Calculated properties

HfTi2C2N (I4mm) by DFT-HSE06 → density of states within about 0.2 eV of the Fermi level 0.192 states/eV per atom
orthorhombic CrS3Th(001) surface (No. 62), 11.7 Å thick layer by DFT-PBEsol (remark: not the ground state) → density of states within about 0.2 eV of the Fermi level 0.303 states/eV per atom, spin polarisation near the Fermi level -41.77 %, largest spin moment on one atom 3.003 μB
tetragonal Fe2MnNi(100) surface (No. 139), 5.2 Å thick layer by DFT-HSE06 → density of states within about 0.2 eV of the Fermi level 0.206 states/eV per atom, spin polarisation near the Fermi level 6.54 %, largest spin moment on one atom 4.107 μB
PdPt8, (110)-oriented film, t_film ≈ 12 Å, surface ∥ parent {100}_cubic, outermost Pt → Ir by HSE12s → density of states within about 0.2 eV of the Fermi level 0.842 states/eV per atom
hexagonal In3RuY2(10-10) surface (No. 194), 15.0 Å thick layer by TASK → density of states within about 0.2 eV of the Fermi level 0.550 states/eV per atom
orthorhombic BaIn(001) surface (No. 63), 11.0 Å thick layer by DFT-HSE06 → density of states within about 0.2 eV of the Fermi level 0.767 states/eV per atom
tetragonal Ga2NiRhSr (No. 119) by vdW-DF3-opt2 → density of states within about 0.2 eV of the Fermi level 0.403 states/eV per atom
tetragonal Ir2Ti2Y (No. 139) by r²SCAN+SOC → density of states within about 0.2 eV of the Fermi level 0.888 states/eV per atom